DFT results

Formula & Symmetry & Method & Result \\
\hline
Rb3PaS4 & Cmmm & r2SCAN+rVV10 & minimum protactinium–sulfur bond distance d$_{min}$ 2.54 Å; minimum rubidium–sulfur bond distance d$_{min}$ 3.19 Å \\
RbHgPuS3 & Cmcm & r2SCAN+rVV10 & E$_{VBM}$ − E$_{VBM}$(opposite spin) 1.59 eV; E$_{CBM}$(opposite spin) − E$_{CBM}$ 0.19 eV \\
C$_{10}$H$_{24}$CdCl$_2$N$_4$S$_2$ & P-1, #2 & r2SCAN+rVV10 shifted to the HSE06 gap & refractive index extrapolated to infinite wavelength 1.70; high-frequency relative permittivity 2.89; refractive index n (λ = 589 nm) 1.73; long-wavelength Δn 0.245; optical birefringence at 589 nm 0.275; constringence 34 \\
Rb$_2$MnCl$_6$ & Fm-3m, #225 & r2SCAN+U+rVV10 & ⟨μ$_{spin}$(Mn)⟩ including induced moments 3 Bohr magnetons \\
K$_2$Sc$_2$ZrS$_6$ & C2/m, #12 & r2SCAN+rVV10 & C46 8.1 GPa \\
Li2ThP2 & P-3m1 & r2SCAN & mean net atomic charge of Li from Bader analysis 0.87 e; mean net atomic charge of Th from Bader analysis 2.09 e; mean net atomic charge of P from Bader analysis -1.91 e \\
Ca$_2$Ni$_3$CuP$_4$ & P-4m2, #115 & r2SCAN & Cu quadrupolar coupling magnitude 1.00 MHz; highest Cu NQR frequency 0.500 MHz \\
Tl3TeCl & C2/m & r2SCAN+rVV10 & calculated smallest same-k valence-to-conduction gap with SOC 1.02 eV \\